Formula  Symmetry  System  Theory  Remark  Result
bare Cu(111) slab  -  C atom (in C2H6Al; bonded to 3 H and Al; one of 2 alike) of the adsorbed product of the step AlHMe2 → AlMe2* + H*, coverage 1.14 per nm²  r2SCAN ΔSCF on r2SCAN+rVV10 geometries  not checked against measurements; the product may have lower forms  core-level C 1s binding-energy shift (relative to C bonded to 3 H and Al in gaseous AlHMe2, after adding the adsorbate-free surface's work function) -1.80 eV; initial-state part of the C 1s shift (relative to C bonded to 3 H and Al in gaseous AlHMe2, after adding the adsorbate-free surface's work function) 0.42 eV; final-state (screening) part of the C 1s shift (relative to C bonded to 3 H and Al in gaseous AlHMe2, after adding the adsorbate-free surface's work function) -2.22 eV
amorphous indium gallium oxide with an atomic In:Ga ratio of 2:1  -  In atom (with a share of the trapped electrons; neighbours O at 2.07, 2.16, 2.33 and 2.63 Å; nearest metal In at 2.94 Å; 2.13 Å from the defect) at interstitial H (charge -1; as a hydroxyl; nearest metals In at 2.1 Å, In at 2.4 Å, In at 2.4 Å, In at 2.7 Å and In at 2.8 Å)  r2SCAN  a learned potential made the glass; the structure isn't a minimum in HSE06; it may ionize in a larger cell; metals trap two of the electrons, and in HSE06 such forms are almost never as stable as charge +1  change in s-orbital occupation in the atomic sphere relative to the same atom in the defect-free structure 0.22
aqueous-phase hydrolysis of the Cd-Te linkage by water in the Cd(OH)(H₂O)₂-TeH cluster representing CdTe  -  3 further explicit waters, in pure water, hydrolysis  ωB97M-V/C-PCM//B3LYP-D4  this method missed its lab check; the change with temperature is unreliable; the metal has fewer neighbors than in many solids, so may react far more easily than its film; the metal may hold too few waters; ωB97M-V's barriers on metals are below measured ones  log10 of the Eyring rate constant per bond (s⁻¹) in pure water at 80 °C 2.8; log10 of the Eyring rate constant per bond (s⁻¹) in pure water at 160 °C 4.0
the reaction Sc(Me-amd)Cp2* → Sc(Me-amd)(Cp)* + (Cp)* on Sc/Si-terminated ScSi(010) (axes c < a < b)  -  Me-amd: N,N'-dimethylacetamidinate  optB88-vdW//rev-vdW-DF2  the same calculation in rev-vdW-DF2 missed its lab check  saddle-point energy with respect to the gaseous reactant -2.73 eV
HfB2  P6/mmm  AlB2-type structure, in tension along [2-1-10], other stresses relaxed  PBEsol  past the first instability in r2SCAN  true stress σ at a tensile strain of 27.5% 65.1 GPa; true stress σ at a tensile strain of 30% 64.6 GPa; true stress σ at a tensile strain of 32.5% 63.3 GPa
gas-phase dissociation Sc(OH)(OiPr)2 → Sc(OiPr)2 + OH  -  -  PBE0-D3(BJ)//ωB97X-D3(BJ)  not checked against measurements  BDE at 0 K 5.21 eV
clean monoclinic HfO₂(001) surface  -  intact adsorbed HfCl4, coverage 0.95 per nm²  r2SCAN on r2SCAN+rVV10 geometries  the surface is metastable, as it has a lower form; partly dissociated, with a bond stretched by over 18%; a bond of the surface opens  vacuum-level shift upon adsorption (vs. the adsorbate-free surface) 0.84 eV
Cu(hfac)(cod) adsorbed on Al-terminated θ-CuAl2(001) precovered with 21.9 Cu per nm²  -  1.83 nm² cell, cod: 1,5-cyclooctadiene, hfac: hexafluoroacetylacetonate  r2SCAN+rVV10//rev-vdW-DF2  the same calculation in rev-vdW-DF2 missed its lab check on clean surfaces; the surface itself rearranges; the layer rearranges into a lower form than its reference; an adsorbed state may be short-lived; it may split as it lands; the layer is metastable  adsorption energy, with more negative values meaning stronger binding -2.74 eV
diffusion of the interstitial H along the (112)[1-10] symmetric tilt grain boundary in C11b MoSi2  -  -  r2SCAN  not checked against measurements  migration energy barrier in the [1-10] direction 0.68 eV; migration energy barrier in the [11-1] direction 1.16 eV; lowest-direction migration energy relative to bulk 0.32 eV; migration barrier in the easiest direction minus the bulk's, plus the segregation energy -0.58 eV
an In vacancy near the interface of pseudomorphic In0.5Ga0.5As on InP(001)  -  2.2 Å into the In0.5Ga0.5As from interface 1, at a site bonded to 4 As  HISS  one site in one model; a nearby site is lower; a lower state of another sort isn't counted; the defect moves or rebonds away from this site; the same calculation in HSE06 missed its lab check  thermodynamic charge transition level ε(+1/-3) referenced to the In₀.₅Ga₀.₅As valence band maximum 0.71 eV
polar Pca2₁ Hf₀.₅Zr₀.₅O₂ with cation-site fractions of 6.25% Al and 3.12% W  -  stress-free, one quasi-random Zr15Hf14Al2WO64 cell, lowest unconstrained path found for polarization reversal in 32 formula units  LDA  not checked against measurements; may be too low; the saddle is unconfirmed  ferroelectric switching barrier 23.8 meV per formula unit
second transition state in the aqueous cleavage of the Hf-O bond of HfF3-OSi(OH)3 (a cluster model of a silicate of Hf) by HF2⁻  -  3 further explicit waters, etchant at 1 mol/L, a path on which the metal first binds the new group; at this point: Hf-F forms and H transfer  B3LYP-D4/C-PCM  -  internuclear distance of the scissile Hf–O bond to the leaving group 2.048 Å; absolute value of the imaginary frequency 103 cm-1; Hf-F distance (forming bond) 2.745 Å; angle of the bond being formed to the leaving-group bond 76 degrees
cubic Y2O3  Ia-3  Sc on Y's site, on the Y site with 6 O neighbours at a mean 2.28 Å, net spin 1 μB at charge +1 and 0 μB at charge 0  HISS  such values missed their lab check  ħω_eff, charge state q = +1, along the +1/0 configuration coordinate 33 meV; ΔE_rel at q = 0, initial geometry q = +1 1.52 eV; mean number of phonons emitted (Huang–Rhys factor) on relaxing in charge state 0 from the charge +1 geometry 37; ħω_eff, charge state q = 0, along the +1/0 configuration coordinate 38 meV; spectral width of the emission at T = 0 K (e⁻ capture, initial q = +1) 0.59 eV
third transition state in the aqueous cleavage of the Si-O bond of Si(CH3)2-O in the ring Si(CH3)2O(SiH2O) (a cluster model of a low-k organosilicate) by HF with H3O⁺  -  3 further explicit waters, etchant at 1 mol/L, its parts already together, associative path; at this point: Si-O breaks  B3LYP-D4/C-PCM  -  internuclear distance of the scissile Si–O bond to the leaving group 2.046 Å; absolute value of the imaginary frequency 156 cm-1
Ta₂AlC  P6₃/mmc, no. 194  Cd_Al  r2SCAN  not checked against measurements  Cd impurity formation energy, referenced to bulk Cd and bulk Al 1.11 eV
rutile stannic oxide  P4₂/mnm, no. 136  Sb_Sn-V_Sn associate, charge -2, spin 1/2, about C1 symmetry, nucleus: O with 2 Sn at 2.06 to 2.09 Å, with the most spin  PBEsol on HSE06 geometries  not fully relaxed  ¹⁷O Fermi contact term -22.6 MHz; axial component of the ¹⁷O hyperfine tensor, (A∥ − A_iso)/2 -95.3 MHz; ¹⁷O quadrupole coupling constant -8.33 MHz; spin density integrated over the atom's Voronoi cell 0.660 electrons
fluorinated α-Al₂O₃(0001) (5.1 terminal + 5.1 bridging F nm⁻²)  -  recoil ejection of F from the surface, kick along the outward normal to the F atom, which has 3 F-Al bonds to the surface and lies 2.33 Å below the highest atom, 1.37 nm² cell at 0 K  r2SCAN  -  mean F-Al bond length between it and the substrate before the kick 1.95 Å; Bader charge on the kicked F atom before the kick -0.92 e; avg. Bader charge (bonded Al neighbors, pre-kick) 2.51 e
amorphous oxide with a metal composition of In:Ga:Zn = 3:2:1  -  O atom (neighbours In at 2.02 Å (which has 5 O), In at 2.06 Å (5 O), In at 2.10 Å (6 O)), defect-free, quenched sample 7, 1 eV broadening, energy scale calibrated to ZnO's measured peak  LAK with a full core hole on r2SCAN geometries  not checked against measurements; a learned potential made the glass  σ_peak (O K-edge absorption, 1st of 3 peaks) 0.84 Mb; maximum cross-section σ_max of O K-edge absorption peak 2 of 3 0.91 Mb; O K-edge XANES peak cross-section (peak 3 of 3) 0.39 Mb
hydroxylated (0001) slab of hexagonal La₂O₃ bearing 10.0 OH per square nanometer of surface  -  reaction O-H* + O-AlCl2* → (O)2AlCl* + HCl (later ligand exchange; following O-H* + AlCl3 → O-AlCl2* + HCl; the grafted Al is bonded to one O and one OH of the surface), 1.20 nm² cell  HSE06-D3(BJ)//r2SCAN+rVV10  r2SCAN+rVV10 missed its lab check on barriers; the initial surface has a lower form; the products lie above the transition state; the saddle covers only part of the step  activation barrier 0.25 eV
α-cristobalite SiO2(101) with 4.9 single silanols per nm²  -  reaction O-H* + Ni(dmap)2 → O-Ni(dmap)* + Hdmap (first ligand exchange; dmap = 1-dimethylamino-2-propoxo), 1.63 nm² cell  r2SCAN+rVV10  -  ZPE(TS) − ZPE(adsorbed state) -0.10 eV; ZPE correction to the apparent activation barrier, measured from the separated reactants -0.11 eV; zero-point correction to E_ads before reaction -0.01 eV; ZPE correction to the reaction energy, separated reactants → separated products 0.01 eV
Nb in place of one Al atom 4.1 Å below the Al/Co-terminated CoAl(110) surface  -  -  BEEF-vdW on rescaled rev-vdW-DF2 geometries  the same calculation in rev-vdW-DF2 missed its lab check on pure metals  substitution energy of Nb for Al relative to bulk Nb and bulk Al 0.99 eV
the gas-phase protolysis MoF5 + CH3OH → Mo(CH3O)F4 + HF  -  -  CCSD(T)//ωB97X-D3(BJ)  the same calculation in ωB97M-V missed its lab check on transition metals' reaction enthalpies  enthalpy change of the reaction at 298 K -41.1 kJ mol⁻¹
wurtzite GaN  P63mc  Cd on Ga's site, charge 0, spin 1/2, about Cs symmetry, nucleus: Ga with 4 N at 1.92 to 1.96 Å, 5.17 Å from the atom with the most spin, mean of 2 alike  PBEsol on HSE06 geometries  -  CQ(⁶⁹Ga) -7.35 MHz; spin density integrated over the atom's Voronoi cell 0.003 electrons
amorphous In-Zn oxide (In:Zn = 1:2)  -  H atom (of a hydroxyl; nearest O at 0.962 and 2.61 Å; its O has Zn at 1.93 Å (which has 4 O), Zn at 2.00 Å (5 O)) at interstitial H (charge -1; as a hydroxyl; nearest metals Zn at 2.4 Å, Zn at 2.5 Å, In at 2.9 Å, Zn at 3.0 Å and In at 3.1 Å)  r2SCAN  such values missed their lab check, which had only other elements; a learned potential made the glass; it may ionize in a larger cell; metals trap two of the electrons, and in HSE06 such forms are almost never as stable as charge +1; includes a lasting rearrangement of the glass  quadrupolar coupling C_Q(²H) 0.319 MHz; electric-field-gradient (EFG) asymmetry η 0.02